compound, space group, method, result
Mg4LaCu, P-62m, HSE06 hybrid DFT, mean density of states in a window of roughly ±0.4 eV centred on E_F 0.502 states/eV per atom
Ru4NiSi5, C2/m, PET-OMat-S (machine-learned potential), volume 12.5 Å3/atom